DFT results

cubic diamond (carbon), substitutional Ag (Ag_C), minimum-energy configuration at every charge state by DD-r²SCAN -> defect relaxation volume for q = 0 13.8 Å³, rate of change of formation energy with (001) in-plane biaxial tensile strain at charge 0 -723 meV/%, formation energy change per unit tensile strain under [110] uniaxial stress, defect charge 0 -358 meV/%
4H-silicon carbide, O-H pair (O_C–Hᵢ), minimum-energy configuration at every charge state by DD-r²SCAN (remark: the pair may not be bound; not checked against measurements) -> relaxation volume of the defect with charge +3, electron chemical potential at the VBM 1.1 Å³, relaxation volume of the defect with charge +3, electron chemical potential at the CBM 2.5 Å³, linear strain dependence of the formation energy under in-plane biaxial tension on (001), defect charge +3, Fermi level pinned at the valence band edge -119 meV/%, dE_f/dε for uniaxial stress ∥ [100] (ε > 0 in tension, q = +3, E_F = E_VBM, min. over orientations) -78 meV/%, formation energy change per unit tensile strain under [100] uniaxial stress, highest value over orientations, q = +3, E_F at the valence band maximum -25 meV/%
tetragonal rutile tin dioxide, Ti-vacancy pair (Ti_Sn–V_Sn), at the lowest point of the migration energy curve by r²SCAN (remark: an unsure charge correction; not checked against measurements) -> relaxation volume of the defect with charge -4, electron chemical potential at the VBM 7.1 Å³, relaxation volume of the defect with charge -4, electron chemical potential at the CBM -27.2 Å³
C-type yttrium oxide, Si on the Y site (Si_Y), minimum-energy configuration at every charge state by HSE (remark: not checked against measurements) -> relaxation volume of the defect with charge +1, electron chemical potential at the VBM -11.9 Å³, relaxation volume of the defect with charge +1, electron chemical potential at the CBM -7.3 Å³, min. slope of formation energy vs. (001) biaxial tensile strain across orientational variants of the defect, q = +1, E_F = VBM 72 meV/%, biaxial strain coefficient of the defect formation energy ((001) plane, tensile positive), highest value over all orientations, charge state +1, Fermi energy at the valence-band edge 135 meV/%, dE_f/dε for uniaxial stress ∥ [110] (ε > 0 in tension, q = +1, E_F = E_VBM, min. over orientations) 3 meV/%, formation energy change per unit tensile strain under [110] uniaxial stress, highest value over orientations, q = +1, E_F at the valence band maximum 54 meV/%
β-Ga2O3 (space group C2/m), As on Ga's site, in its lowest form at each charge by r²SCAN (remark: not checked against measurements) -> defect relaxation volume for q = 0 9.0 Å³, rate of change of formation energy with (001) in-plane biaxial tensile strain at charge 0 -146 meV/%, formation energy change per unit tensile strain under [100] uniaxial stress, defect charge 0 -43 meV/%
IGZO (space group P2/m), N-Sn pair (N_O–Sn_Ga), ordered cations, ground-state configuration in each charge state by HSE (remark: not checked against measurements) -> defect relaxation volume for q = 0 9.5 Å³, rate of change of formation energy with (001) in-plane biaxial tensile strain at charge 0 -32 meV/%, formation energy change per unit tensile strain under [100] uniaxial stress, defect charge 0 -4 meV/%
o-hafnium oxide (space group Pca2₁), C-F pair (C_O–F_O), minimum-energy configuration at every charge state by r²SCAN (remark: not checked against measurements) -> relaxation volume of the defect with charge +1, electron chemical potential at the VBM 6.9 Å³, relaxation volume of the defect with charge +1, electron chemical potential at the CBM 8.7 Å³, linear strain dependence of the formation energy under in-plane biaxial tension on (001), defect charge +1, Fermi level pinned at the valence band edge -87 meV/%, rate of change of formation energy with axial tensile strain, stress applied along [100] only, charge +1, electron chemical potential at the valence band maximum 26 meV/%
wurtzite AlN (space group P63mc), As on Al's site, in its lowest form at each charge by DD-r²SCAN (remark: not checked against measurements) -> relaxation volume of the defect with charge +2, electron chemical potential at the VBM 0.6 Å³, relaxation volume of the defect with charge +2, electron chemical potential at the CBM 14.6 Å³, linear strain dependence of the formation energy under in-plane biaxial tension on (001), defect charge +2, Fermi level pinned at the valence band edge 203 meV/%, rate of change of formation energy with axial tensile strain, stress applied along [100] only, charge +2, electron chemical potential at the valence band maximum 72 meV/%
zinc-blende GaP (space group F-43m), interstitial Ga, in its lowest form at each charge by DD-r²SCAN (remark: not checked against measurements) -> relaxation volume of the defect with charge +3, electron chemical potential at the VBM 23.8 Å³, relaxation volume of the defect with charge +3, electron chemical potential at the CBM 15.3 Å³, linear strain dependence of the formation energy under in-plane biaxial tension on (001), defect charge +3, Fermi level pinned at the valence band edge -154 meV/%, rate of change of formation energy with axial tensile strain, stress applied along [110] only, charge +3, electron chemical potential at the valence band maximum -76 meV/%
germanium (space group Fd3̄m), substitutional Se solute on the Ge site at a coherent (111) twin boundary, q = 0 by r²SCAN (VASP) -> ΔV_rel at a site remote from the fault plane 11.6 Å³
bcc tantalum, substitutional Re (Re_Ta) by GGA-PBEsol (remark: this method missed its lab check) -> defect relaxation volume -4.0 Å³, strain derivative of the formation energy under tensile biaxial strain in the (110) plane 49 meV/%, formation energy change per unit tensile strain under [100] uniaxial stress 13 meV/%
zinc-blende ZnS (space group F4̄3m), Ge on the Zn site (Ge_Zn), minimum-energy configuration at every charge state by DD-r²SCAN (remark: not checked against measurements) -> relaxation volume of the defect with charge +1, electron chemical potential at the VBM 10.1 Å³, relaxation volume of the defect with charge +1, electron chemical potential at the CBM 20.0 Å³, linear strain dependence of the formation energy under in-plane biaxial tension on (001), defect charge +1, Fermi level pinned at the valence band edge -40 meV/%, rate of change of formation energy with axial tensile strain, stress applied along [110] only, charge +1, electron chemical potential at the valence band maximum -21 meV/%
beta-silicon nitride (space group P6₃/m), O-Si pair (O_N–Si_N), minimum-energy configuration at every charge state by r²SCAN (remark: not checked against measurements) -> defect relaxation volume for q = 0 10.9 Å³, rate of change of formation energy with (001) in-plane biaxial tensile strain at charge 0 -218 meV/%, strain derivative of the defect formation energy for uniaxial stress along [100] (tensile strain positive), charge state 0, minimum over defect orientations -169 meV/%, strain sensitivity of the defect formation energy under [100] uniaxial tensile stress, signed maximum over orientations (q = 0) 105 meV/%
CsCl-type ruthenium aluminide, Ti on the Ru site (Ti_Ru) by RPBE (remark: not checked against measurements) -> defect relaxation volume 5.2 Å³, strain derivative of the formation energy under tensile biaxial strain in the (001) plane -67 meV/%, formation energy change per unit tensile strain under [100] uniaxial stress -23 meV/%
theta-alumina, interstitial H atom (Hᵢ), minimum-energy configuration at every charge state by r²SCAN (remark: not checked against measurements) -> relaxation volume of the defect with charge -1, electron chemical potential at the VBM 5.7 Å³, relaxation volume of the defect with charge -1, electron chemical potential at the CBM -1.5 Å³, linear strain dependence of the formation energy under in-plane biaxial tension on (001), defect charge -1, Fermi level pinned at the valence band edge -63 meV/%, rate of change of formation energy with axial tensile strain, stress applied along [100] only, charge -1, electron chemical potential at the valence band maximum -51 meV/%
zinc-blende InP (space group F-43m), Ge on In's site next to a vacancy of In, in the lowest form on its migration path by GGA-PBEsol (remark: the same calculation in r2SCAN missed its lab check) -> relaxation volume of the defect with charge -2, electron chemical potential at the VBM -38.2 Å³, relaxation volume of the defect with charge -2, electron chemical potential at the CBM -63.9 Å³